With DFT (LDA), we obtain for a nanosheet of O3 Sn2 Zn1 (#31) (1-layer-thick film) an E_f of -1.26 eV atom⁻¹. Calculations on Cu3Au-type Pt3In with MACE-MPA-0 (machine-learned potential) yield an E_f of -0.38 eV atom⁻¹.